DFT results

Calculations on BaPt₂Sn₂ intermetallic [I4/mmm] with SevenNet-l3i5 (machine-learned potential) yield a formation enthalpy of -0.8 eV atom⁻¹. Calculations on Ba2Rh [P63mc] with GGA-PBEsol yield a formation enthalpy of -0.1 eV atom⁻¹. Calculations on SrZrPd2 [P4/mmm] with PET-OMAD-S (machine-learned potential) yield a formation enthalpy of -0.6 eV atom⁻¹. With optPBE-vdW, we obtain for Zr2TiS3H3Br3 [Cm] a formation enthalpy of -1.3 eV atom⁻¹. Calculations on Pb5S4Te [P3m1] with MACE-MPA-0 (machine-learned potential) yield a formation enthalpy of -0.4 eV atom⁻¹. With HSE, we obtain for magnesium bismuth fluoride (MgBi₂F₈) [C2/m] a formation enthalpy of -2.8 eV atom⁻¹. With GGA-PBEsol, we obtain for TiAu₄ intermetallic [I4/mmm] a formation enthalpy of -0.1 eV atom⁻¹. Calculations on Be₂Pb₄S₃Se₃ [C2/m] with r2SCAN-L (remark: doubtful: it includes the strain energy of another functional's geometry) yield a formation enthalpy of -0.6 eV atom⁻¹. Calculations on MgHg2ZnS4 [I-42m] with r²SCAN yield a formation enthalpy of -0.8 eV atom⁻¹. With PET-OMAD-S (machine-learned potential), we obtain for ZrSn2Ga [I4/mmm] a formation enthalpy of -0.4 eV atom⁻¹. Calculations on lithium zinc gallium oxide (LiZn₂GaO₄) [I4̄2m] with GGA-PBEsol yield a formation enthalpy of -1.8 eV atom⁻¹. With HSE, we obtain for Ba₂ICl₃ [Cm] (remark: doubtful: it includes the strain energy of another functional's geometry) a formation enthalpy of -2.5 eV atom⁻¹.